DFT results

We ran r2SCAN with independent particles and G0W0's gap, at 589 nm on AuCs2I (Fm-3m, no. 225) (gap: G0W0, wavelength: 589, thickness: 500) and found that its refractive index at 589 nm (for photon energies below the direct gap) is 1.94 and its refractive-index anisotropy Δn at 589 nm (when below the direct energy gap) is 0.000.
We ran r2SCAN with independent particles and HSE06's gap, at 589 nm on Sr2Bi3RuO12 (C2) (gap: HSE06, wavelength: 589, thickness: 500) and found that its refractive index at 589 nm (for photon energies below the direct gap) is 2.41 and its refractive-index anisotropy Δn at 589 nm (when below the direct energy gap) is 0.547.